When the (1 1 0) surface plane of NbNiSi (No. 216) (9.9 Å film) is calculated with PET-OMat-S (machine-learned potential), the surface energy per unit area is 1.80 J/m^2.
When the (11-20) surface plane of Co₆Fe (No. 166) (4.9 Å film) is calculated with MEAM (force field), the surface energy per unit area is 2.13 J/m^2.